First-principles data

Q: What does binary-encounter-Bethe (BEB) theory on Hartree-Fock orbitals with an ωB97M-V threshold give for gaseous TiCp(NMe2) (name: (cyclopentadienyl)(dimethylamido)titanium) (remark: not checked against measurements; Hartree-Fock's electronic state may differ from DFT's)?
A: The kiz (Maxwellian, Te = 2 eV) is 1.4e-15 m³/s, the kiz (Maxwellian, Te = 3 eV) is 7.7e-15 m³/s, the kiz (Maxwellian, Te = 5 eV) is 3.8e-14 m³/s and the kiz (Maxwellian, Te = 10 eV) is 1.7e-13 m³/s.

Task: estimate the binary-encounter-Bethe (BEB) theory on Hartree-Fock orbitals with an ωB97M-V threshold result for gaseous Sn(OH)(acac) (name: (acetylacetonato)(hydroxo)tin) (remark: not checked against measurements).
Answer: kiz (Maxwellian, Te = 2 eV) 4.9e-16 m³/s, kiz (Maxwellian, Te = 3 eV) 3.6e-15 m³/s, kiz (Maxwellian, Te = 5 eV) 2.3e-14 m³/s and kiz (Maxwellian, Te = 10 eV) 1.2e-13 m³/s